First-principles data

- Cu2CdSnO4 (copper cadmium tin oxide) (C2/m), (001)-plane biaxial strain: +0.75%: r2SCAN longest Sn bond length in the first coordination shell 2.131 Å, (001) out-of-plane strain -0.804 %
- Ge5SnN8 (Pm), +0.5% biaxial strain in the (100) plane: PBE longest Sn bond length in the first coordination shell 2.045 Å, (100) out-of-plane strain -0.412 %
- SnSiO4 (P21/c), at 8 GPa: PBEsol longest Sn bond length in the first coordination shell 2.080 Å, volume change -3.344 %
- Hf3SnO8 (hafnium tin oxide) (Amm2), uniaxial strain ∥ [001]: -0.75%: PBE longest Sn bond length in the first coordination shell 2.083 Å, average Poisson strain 0.083 %